PuBr2Cl2 (space group Cmmm); DFT-HSE06; calculated band gap: 2.2 eV
triclinic V2SiO5 (space group P-1, No. 2); DFT-HSE06; calculated band gap: 3.0 eV
monoclinic ZrNb2C2 (space group C2/c, No. 15); DFT-PBEsol; calculated band gap: 0.0 eV
tetragonal Zn2SiSe4 (space group I-4, No. 82); DFT-HSE06; calculated band gap: 2.8 eV
trigonal ZrSn2O6 (space group P-31m, No. 162); DFT-HSE06; calculated band gap: 5.0 eV
Bi2Fe4O9 (space group Pbam); r2SCANh; calculated band gap: 3.0 eV [measured: band gap = 2.1 eV (approximate value)]
hexagonal TmMn6InSn5 (space group P-6m2, No. 187); DFT-r2SCAN (remark: 4f levels left out); calculated band gap: 0.0 eV
Zr2Ni3 (space group Fdd2); DFT-r2SCAN; calculated band gap: 0.0 eV
Y2MgSe4 spinel; DFT-HSE06; calculated band gap: 2.2 eV
ullmannite-type IrSbSe; DFT-HSE06; calculated band gap: 1.9 eV
orthorhombic CdCr2SeS3 (space group Imm2, No. 44); DFT-HSE06; calculated band gap: 1.7 eV
rhombohedral YZnPO (space group R-3m, No. 166); DFT-HSE06; calculated band gap: 2.0 eV